r2SCAN+U predicts that CaYMn$_2$O$_6$ in Pmn2$_1$ has a n(Y 4d) per atom summed over filled states of 1.2, an occupied Y 4d band center relative to the Fermi level of -4.26 eV, a n(Mn 3d) per atom summed over filled states of 4.9, an occupied Mn 3d band center relative to the Fermi level of -4.69 eV, a n(O 2p) per atom summed over filled states of 5.1 and an occupied O 2p band center relative to the Fermi level of -3.79 eV. r2SCAN+rVV10 gives Na$_3$AcBi$_2$Se$_6$ in C2/m a n(Se 4p) per atom summed over filled states of 4.8 and a Se 4p-band center vs. VBM (occupied states) of -1.52 eV.